* bare Ru(0001) versus amorphous SiO2 with 4.1 OH per nm², initial uptake of bis(cyclopentadienyl)ruthenium after the inhibitor butylphosphonic acid (100 Pa; a full layer wherever it stays), precursor at 10 Pa: transition-state theory on optB88-vdW//r2SCAN+rVV10 (no better than guessing on published processes) (remark: r2SCAN+rVV10 missed its lab check on sticking probabilities; first steps on ideal surfaces, not a film's selectivity; one patch of a glass that a learned potential made; the slab has a lower form; this approach missed its lab check on selectivity; uptake on Ru(0001) is rough) log10 of the Ru(0001)/SiO2 uptake rate ratio at 150 °C -31.9, log10 of the Ru(0001)/SiO2 uptake rate ratio at 250 °C -25.7